formula  space group  system  functional  remark  calculated band gap [eV]  experimental value
Co3Ga  I4/mmm  -  HSEsol  doubtful: the cell isn't fully relaxed  0.00  -
SnGe2C  R3m  at 4 GPa  BEEF-vdW  -  0.00  -
cubic MnZrF6  -  biaxial ε∥ = -0.5%, (001) plane  DFT (PBEsol)  -  2.28  -
B2NP  P3m1  +3% biaxial strain in the (10-10) plane, other dimensions held  HSEsol  -  0.94  -
K3YLu2Te6  C2/m  -  r2SCAN+rVV10  -  1.60  -
Zr3Nb2WN6  P3m1  -  HSE06 hybrid DFT  -  0.00  -
CdHgTe2  I-42d  -  HSE06 hybrid DFT  -  0.69  -
ScAgS2  P-3m1  -  r2SCAN+rVV10  -  1.26  -
Ti3MoSi2  Fmm2  -  DFT (PBEsol)  -  0.00  -
Ca4Cd2SbAsBi2  Cm  constrained to the Ca4Zn2SbAsBi2 lattice  DFT (PBEsol)  doubtful: the gap is so narrow that the bands may be crossed or inverted  0.05  -
Sr4Te3  R-3m  at 2 GPa  HSE06 hybrid DFT  -  0.00  -
Y2Sc2Si2N  I4/mmm  constrained to the Y2Sc2Ge2N lattice  HISS  -  0.00  -
InGaZnO4  R3m  +3% [0001]/[11-20] shear strain  GW (G0W0 from r2SCAN)  -  3.09  unstrained InGaZnO4 (phase not stated): band gap = 3.4 eV
V3PtS3Se5  P3m1  -  DFT-LDA  -  0.00  -
β-GaS  -  +1.12% [1-100]/[11-20] shear strain  HSE06+D3  -  2.50  unstrained GaS (P63/mmc): band gap = 2.5 eV
TiAg2Au  Fmmm  -  r2SCAN meta-GGA  -  0.00  -